Computed values

## hydroxylated α-Al2O3(0001), with 15.3 bridging OH per nm², F atom (in F4P; bonded to P; F-P 1.55 Å; one of 2 alike) of reacted PF5 (split into F4HOP (with OH from the slab, with no bond to the surface) and F (on Al)), coverage 0.73 per nm²
r2SCAN ΔSCF on r2SCAN+rVV10 geometries results
remark: not checked against measurements; other products may be lower
ΔBE(F 1s) relative to the site-averaged value for F bonded to P in gas-phase PF5: -2.14 eV
initial-state part of the F 1s shift (relative to F bonded to P in gaseous PF5, the mean over its unlike such atoms): -1.25 eV
final-state (screening) part of the F 1s shift (relative to F bonded to P in gaseous PF5, the mean over its unlike such atoms): -0.89 eV

## hydroxylated monoclinic HfO2(-111), with 2.3 terminal OH and 2.3 bridging OH per nm², F atom (bonded to C; F-C 1.31 Å) of intact adsorbed hexafluorobutadiene, coverage 0.76 per nm²
HSE06 ΔSCF on r2SCAN+rVV10 geometries results
remark: not checked against measurements; a bond of the surface opens
F 1s CLS (ref. F bonded to C in C4F6 gas, heavy-neighbour distance 1.31 Å): -1.49 eV

## amorphous Si3N4 surface with 4.3 NH2 and 4.3 NH groups per nm², F atom (in C5HF6O2, which has no bond to the surface; bonded to C; one of 6 alike) of reacted hexafluoroacetylacetone (enol) (split into C5HF6O2 (with no bond to the surface) and H (on N)), coverage 0.86 per nm²
PBEsol ΔSCF on r2SCAN+rVV10 geometries results
remark: not checked against measurements; one small patch, and a learned potential made the glass; the surface is metastable, as it has a lower form; other products may be lower
F 1s CLS w.r.t. the C-bound F site of gas-phase H(hfac) (heavy-neighbour distance 1.35 Å): -2.29 eV

## clean Mo(110), F atom (bonded to 3 Mo of the surface) of adsorbed atomic F, coverage 0.89 per nm²
PBEsol ΔSCF on r2SCAN+rVV10 geometries results
remark: not checked against measurements
BE(F 1s) + Φ(adsorbate-free surface) − BE(F 1s, F bonded to H in HF gas): -4.85 eV